At the DFT (r2SCAN) level, a single niobium impurity atom in monoclinic Zr6Ga2C (zirconium gallium carbide) [P21/c] shows a dissolution energy of niobium of 0.29 eV, an E_sol(Nb) at the solubility limit of 0.29 eV and a relaxation volume of the Nb solute of -5.2 Å^3. According to DFT (r2SCAN), a single niobium impurity atom in rock-salt ZrN has a dissolution energy of niobium of -1.13 eV, an E_sol(Nb) at the solubility limit of 0.38 eV and a relaxation volume of the Nb solute of -2.7 Å^3. According to DFT (r2SCAN), a single niobium impurity atom in trigonal YHf2N3 (yttrium hafnium nitride) [P-3m1] has a dissolution energy of niobium of -0.13 eV, an E_sol(Nb) at the solubility limit of 0.33 eV and a relaxation volume of the Nb solute of -1.5 Å^3. According to DFT (r2SCAN), a single niobium impurity atom in cubic TiW3 intermetallic [Fm-3m] has a dissolution energy of niobium of -0.13 eV, an E_sol(Nb) at the solubility limit of -0.13 eV and a relaxation volume of the Nb solute of 2.0 Å^3.